Calculations on electron carriers in trigonal lithium niobate with PBEsol on HSE06 bands + SOC (remark: Along at least one direction, the mobility isn't converged; The power factor isn't converged with the carriers' mesh of wavevectors) yield a 300 K effective mass for conductivity in the a direction of 1.7 m_e and a c-axis conductivity mass at 300 K of 1.1 m_e.

With PBEsol on HSE06 bands + SOC, we obtain for holes in the valence band of β-indium monoselenide a 300 K effective mass for conductivity in the a direction of 1.5 m_e and a c-axis conductivity mass at 300 K of 0.15 m_e.

Calculations on holes in 2H-WTe2 in P63/mmc with PBEsol on HSE06 bands + SOC yield a 300 K effective mass for conductivity in the a direction of 0.32 m_e and a c-axis conductivity mass at 300 K of 3.1 m_e.

With PBEsol on HSE06 bands + SOC, we obtain for holes in the valence band of LiNbO3-type zinc metastannate (remark: At their thermal speed the carriers would travel less than 0.5 nm between collisions, so transport in bands, which the calculation assumes, doesn't hold) a 300 K effective mass for conductivity in the a direction of 3.4 m_e and a c-axis conductivity mass at 300 K of 6.1 m_e.

With PBEsol on HSE06 bands, we obtain for electrons in 2H-SiC in P63mc a 300 K effective mass for conductivity in the a direction of 0.42 m_e and a c-axis conductivity mass at 300 K of 0.25 m_e.

Calculations on holes in the valence band of cadmoselite (cadmium selenide) with PBEsol on HSE06 bands + SOC yield a 300 K effective mass for conductivity in the a direction of 0.89 m_e and a c-axis conductivity mass at 300 K of 1.1 m_e.

With PBEsol on HSE06 bands, we obtain for holes in AgAlO2 in P63/mmc a 300 K effective mass for conductivity in the a direction of 2.5 m_e and a c-axis conductivity mass at 300 K of 3.1 m_e.

Calculations on holes in the valence band of lithium niobite (LiNbO$_{2}$) with PBEsol on HSE06 bands yield a 300 K effective mass for conductivity in the a direction of 0.52 m_e and a c-axis conductivity mass at 300 K of 1.9 m_e.

Calculations on electrons in β-Ge3N4 in P63/m with PBEsol on HSE06 bands yield a 300 K effective mass for conductivity in the a direction of 0.29 m_e and a c-axis conductivity mass at 300 K of 0.25 m_e.

With PBEsol on HSE06 bands + SOC, we obtain for electrons in stannite Cu2ZnGeS4 in I-42m a 300 K effective mass for conductivity in the a direction of 0.22 m_e and a c-axis conductivity mass at 300 K of 0.25 m_e.

Calculations on electrons in ScAlN2 in Pmc21 with PBEsol on HSE06 bands (remark: Along at least one direction, the mobility isn't converged; The power factor isn't converged with the carriers' mesh of wavevectors) yield a 300 K effective mass for conductivity in the a direction of 0.69 m_e, a b-axis conductivity mass at 300 K of 0.91 m_e and a c-axis conductivity mass at 300 K of 0.85 m_e.

Calculations on electron carriers in tetragonal zirconia with PBEsol on HSE06 bands yield a 300 K effective mass for conductivity in the a direction of 0.66 m_e and a c-axis conductivity mass at 300 K of 2.1 m_e.